Calculated properties

| formula | space group | case | method | remark | energy relative to the Fm-3m order [meV/atom] |
|---|---|---|---|---|---|
| tetragonal barium lead niobium oxide (BaPbNb2O6) | P4/mmm | P4/mmm chemical order, 33% hetero-pairs | PBE | doubtful: it includes the strain energy of another functional's geometry | 2.966 |
| tetragonal intermetallic LiPdGa2 | P4/mmm | P4/mmm chemical order, 33% hetero-pairs | AM05 | doubtful: it includes the strain energy of another functional's geometry | 64.32 |
| tetragonal Sr2MgTeO6 | P4/mmm | P4/mmm chemical order, 33% hetero-pairs | optB88-vdW | doubtful: it includes the strain energy of another functional's geometry | 213.1 |
| tetragonal strontium titanium tin oxide (Sr2TiSnO6) | P4/mmm | P4/mmm chemical order, 67% hetero-pairs | rev-vdW-DF2 | doubtful: it includes the strain energy of another functional's geometry | 9.836 |
| tetragonal intermetallic Ti6AgAu | P4/mmm | P4/mmm chemical order, 33% hetero-pairs | PET-OMat-S (machine-learned potential) | - | 0.130 |
| tetragonal barium calcium titanium oxide (BaCaTi2O6) | P4/mmm | P4/mmm chemical order, 67% hetero-pairs | MACE-MPA-0 (machine-learned potential) | - | -4.466 |
| tetragonal cesium scandium silver chloride (Cs2ScAgCl6) | P4/mmm | P4/mmm chemical order, 33% hetero-pairs | r²SCAN | doubtful: it includes the strain energy of another functional's geometry | 69.80 |
| tetragonal ordered W0.5Mo0.5O3 | P4/mmm | P4/mmm chemical order, 67% hetero-pairs | PBE | - | -0.111 |